{"compound": "CoCu", "space_group": "C2/m, monoclinic", "method": "LAK", "density of states within about 0.2 eV of the Fermi level [states/eV per atom]": 0.560, "mean Fermi velocity [10⁵ m/s]": 4.147, "spin polarisation near the Fermi level [%]": -51.70, "largest spin moment on one atom [μB]": 1.909}
{"compound": "rocksalt LuS", "space_group": "Fm-3m, cubic", "method": "DFT-PBEsol", "density of states within about 0.2 eV of the Fermi level [states/eV per atom]": 0.411, "mean Fermi velocity [10⁵ m/s]": 9.543}
{"compound": "AlBP2", "space_group": "Cmm2, orthorhombic", "method": "r2SCAN+rVV10", "density of states within about 0.2 eV of the Fermi level [states/eV per atom]": 0.038}
{"compound": "Pd2NiGe2Si", "space_group": "P-4m2, tetragonal", "system": "under biaxial strain of -3.6% in the (001) plane, other dimensions fixed", "method": "DFT-PBE", "density of states within about 0.2 eV of the Fermi level [states/eV per atom]": 0.277}
{"compound": "Heusler Co2FeGe", "space_group": "Fm-3m, cubic", "method": "DFT-r2SCAN", "remark": "doubtful", "density of states within about 0.2 eV of the Fermi level [states/eV per atom]": 0.154, "spin polarisation near the Fermi level [%]": 93.32}
{"compound": "4H-Ag", "system": "P63/mmc before relaxation", "method": "DFT (LDA)", "density of states within about 0.2 eV of the Fermi level [states/eV per atom]": 0.268, "mean Fermi velocity [10⁵ m/s]": 13.61}
{"compound": "NaGaS2", "space_group": "P-6m2, hexagonal", "method": "PBE+D3(BJ)", "density of states within about 0.2 eV of the Fermi level [states/eV per atom]": 0.610}
{"compound": "Sr2RuNbO6", "space_group": "I4/m, tetragonal", "system": "(001) biaxial strain, ε = -0.75%", "method": "DFT-PBEsol", "density of states within about 0.2 eV of the Fermi level [states/eV per atom]": 0.330, "spin polarisation near the Fermi level [%]": -72.13, "largest spin moment on one atom [μB]": 0.749, "energy relative to the unstrained cell [meV/atom]": 1.831, "mean in-plane stress, positive in tension [GPa]": -2.739}
{"compound": "SbTaP2I2", "space_group": "P-6m2, hexagonal", "system": "using the SbTaAs2I2 cell parameters", "method": "r2SCAN+rVV10", "density of states within about 0.2 eV of the Fermi level [states/eV per atom]": 0.490}
{"compound": "HfZrN2", "space_group": "R3m", "method": "DFT-r2SCAN", "density of states within about 0.2 eV of the Fermi level [states/eV per atom]": 0.318, "mean Fermi velocity [10⁵ m/s]": 6.591}
{"compound": "PdTe2", "space_group": "P-3m1, trigonal", "system": "under an applied pressure of 4 GPa", "method": "DFT-PBE", "density of states within about 0.2 eV of the Fermi level [states/eV per atom]": 0.477, "mean Fermi velocity [10⁵ m/s]": 6.863}
{"compound": "HfTiSe4", "space_group": "R-3m", "system": "at 6 GPa", "method": "DFT-PBEsol", "density of states within about 0.2 eV of the Fermi level [states/eV per atom]": 0.528}